Formula  Symmetry  Functional  Magnetic moment per atom [μB/atom]
FeMoSi  P-62m, hexagonal  DFT-r2SCAN  0.87
SnFeNiMgSe4  P2_1/m, monoclinic  r²SCAN+rVV10  0.00
In2GdO4  R3m, rhombohedral  DFT-r2SCAN  0.00
Y2Gd2LaCaKO5Cl6  Cm, monoclinic  DFT-r2SCAN  0.00
BaAg4O3  Cmcm  DFT-r2SCAN  0.00
Hg3Pd2  I4/mmm, tetragonal  r²SCAN+rVV10  0.00
PdIrFe2  R-3m, rhombohedral  DFT-r2SCAN  0.00
NaAgMoO4  Imma  DFT-HSE06  0.00